DFT results

At the DFT (r2SCAN) level, a neutral N vacancy (V_N) in ScHfN₂ (R-3m) shows a change of the net moment by a vacancy of 0.00 μB.

According to DFT (r2SCAN), a neutral Zn vacancy in Pd6Zn2B (Fm-3m) has a change of the net moment by a vacancy of 0.00 μB.